Pd2InSb (P21/c) by DFT (r2SCAN) => ρλ product along the least favorable axis 23.8 ×10⁻¹⁶ Ω m²
La3Pd4Zn4 (C2/m) by DFT (r2SCAN) => ρλ product along the least favorable axis 22.6 ×10⁻¹⁶ Ω m²